Simulation summary

rhombohedral SrHfAs2 [No. 166] by DFT-r2SCAN -> reflectance (450 nm) 28 %, reflectance (550 nm) 45 %, reflectance (633 nm) 45 %, reflectance (650 nm) 45 %
C4H12ORe [C2/c] by DFT-HSE06 -> calculated band gap 3.3 eV
orthorhombic HfV3B4 [No. 25] by DFT-r2SCAN -> states at Fermi level with spin-orbit coupling 0.29 per eV per atom, cohesive energy with spin-orbit coupling 6.40 eV/atom
AuZn7 [Fm-3m] by DFT-r2SCAN -> reflectance (450 nm) 84 %, reflectance (550 nm) 89 %, reflectance (633 nm) 91 %, reflectance (650 nm) 91 %
orthorhombic Ag3SbTe4 [No. 31] by r2SCAN+rVV10 -> bulk over shear modulus 3.74, longitudinal sound speed 3.05 km/s, transverse sound speed 1.35 km/s, mean sound speed 1.53 km/s, Debye temperature 143 K, minimum lattice thermal conductivity 0.32 W/(m K)
cubic CuGaCr4Te8 [No. 216] by r2SCAN+rVV10 -> mean Bader charge (Cu) 0.25 e, mean Bader charge (Ga) 0.69 e, mean Bader charge (Cr) 1.02 e, mean Bader charge (Te) -0.63 e
orthorhombic SrMnPu2N4 [No. 63] by r2SCAN shifted to the HSE06 gap -> calculated onset above band gap 0.04 eV, onset of direct absorption at 10 per μm 1.36 eV, direct absorption at 589 nm 34 per μm, efficiency of an ideal solar cell 0.5 μm thick by direct absorption 32.2 %
monoclinic RbNaPu2I8 [No. 10] by r2SCAN+U -> site moments (Pu) 4.92 μB